Simulation summary

tetragonal Co2Si2Zr (I4/mmm, No. 139), substitutional In on the Co site, x_In = 10% by N12 -> density of states N(E) averaged over approximately E_F ± 0.4 eV 0.632 states/eV per atom
monoclinic Ca2Se4SrY (P2/m, No. 10), neutral Ca on the Y site, 32 atoms/cell by mBEEF -> density of states N(E) averaged over approximately E_F ± 0.4 eV 0.241 states/eV per atom
Mo3Co (Pm-3n), Mn substituting for Co, 1 in 8 by r2SCAN -> density of states N(E) averaged over approximately E_F ± 0.4 eV 0.835 states/eV per atom, spin polarisation near the Fermi level -11.24 %, total magnetic moment per cell 18.07 μB, largest single-site spin moment (m_max) 3.069 μB
IrCo2Ni (P4/mmm), Rh substituting for Co, 1 in 16 by r2SCAN -> density of states N(E) averaged over approximately E_F ± 0.4 eV 0.856 states/eV per atom, spin polarisation near the Fermi level -37.13 %, total magnetic moment per cell 43.13 μB, largest single-site spin moment (m_max) 2.112 μB
tetragonal La3O2Sn (I4/mmm, No. 139), substitutional P on the O site, site fraction 1/10 by SG4 -> density of states N(E) averaged over approximately E_F ± 0.4 eV 0.411 states/eV per atom
tetragonal Al3HfIr4 (P4/mmm, No. 123), neutral Al on the Hf site, 32 atoms/cell by r²SCAN+SOC -> density of states N(E) averaged over approximately E_F ± 0.4 eV 0.264 states/eV per atom
orthorhombic AgPd8Zn2 (Immm, No. 71) by HSEsol -> density of states N(E) averaged over approximately E_F ± 0.4 eV 0.582 states/eV per atom
tetragonal InRh3 (I4/mmm, No. 139) by AM05+SOC -> density of states N(E) averaged over approximately E_F ± 0.4 eV 1.058 states/eV per atom
hexagonal P3Ti5 (P6_3/mcm, No. 193), neutral Ti vacancy (5-fold site), 32 atoms/cell by HSE06 -> density of states N(E) averaged over approximately E_F ± 0.4 eV 0.501 states/eV per atom
orthorhombic C2N3Ti5 (Immm, No. 71) by WC -> density of states N(E) averaged over approximately E_F ± 0.4 eV 0.337 states/eV per atom
SrPdSn3 (I4mm), Zr substituting for Sr, 1 in 5 by PBEsol -> density of states N(E) averaged over approximately E_F ± 0.4 eV 0.394 states/eV per atom
SrLaO (P-1), neutral Sr vacancy (12-fold site), 36-atom cell by HSE06 -> density of states N(E) averaged over approximately E_F ± 0.4 eV 0.711 states/eV per atom
tetragonal La2MgSn9 (P4/mmm, No. 123), neutral Mg on the La site, 24 atoms/cell by MS-PBEl -> density of states N(E) averaged over approximately E_F ± 0.4 eV 0.481 states/eV per atom
hexagonal ordered TaSe1.5Te0.5 (P-6m2, No. 187), substitutional Cl on the Se site (site 3 of 3), site fraction 1/18 by r²SCAN+D3(BJ) -> density of states N(E) averaged over approximately E_F ± 0.4 eV 0.685 states/eV per atom
monoclinic CuPt2 (C2/m, No. 12), substitutional Zn on the Cu site (next to 2 Cu and 10 Pt), x_Zn = 25% by optB86b-vdW -> density of states N(E) averaged over approximately E_F ± 0.4 eV 0.793 states/eV per atom
TiMoC (I41md) by HSE06 -> density of states N(E) averaged over approximately E_F ± 0.4 eV 0.462 states/eV per atom
tetragonal trimanganese silicide (P4/mmm, No. 123) by r2SCAN -> density of states N(E) averaged over approximately E_F ± 0.4 eV 0.750 states/eV per atom, spin polarisation near the Fermi level 2.55 %, largest single-site spin moment (m_max) 2.427 μB [measured: Mn3Si (D0_3, Fm-3m): ordered moment 0.19 μB (for Mn, 4.2 K, B/D sites)]
Cu3AsS4 (I-42m), Se substituting for Cu (site 1 of 2), 1 in 12 by r²SCAN+D4 -> density of states N(E) averaged over approximately E_F ± 0.4 eV 0.380 states/eV per atom
monoclinic As2Rb3 (C2/c, No. 15) by mBEEF -> density of states N(E) averaged over approximately E_F ± 0.4 eV 0.875 states/eV per atom
trigonal Hf3S7SeTa (P3m1, No. 156), substitutional Br on the S site (site 4 of 7), site fraction 1/28 by HSE06+D3(BJ) (remark: doubtful: the average over energy may be far from the value at the Fermi level itself, and can even change the other way) -> density of states N(E) averaged over approximately E_F ± 0.4 eV 0.121 states/eV per atom
tetragonal AgPtY2 (P4/mmm, No. 123) by r²SCAN+SOC -> density of states N(E) averaged over approximately E_F ± 0.4 eV 0.625 states/eV per atom
Ti5MoZn4 (P4/mmm), neutral Ti vacancy (site 3 of 3), 40-atom cell by r2SCAN -> density of states N(E) averaged over approximately E_F ± 0.4 eV 0.827 states/eV per atom
Y8AuGe5 (I-4) by r2SCAN -> density of states N(E) averaged over approximately E_F ± 0.4 eV 0.481 states/eV per atom
rhombohedral MoS4Ta (R3m, No. 160), neutral S vacancy (site 2 of 4), 24 atoms/cell by MS0 -> density of states N(E) averaged over approximately E_F ± 0.4 eV 0.195 states/eV per atom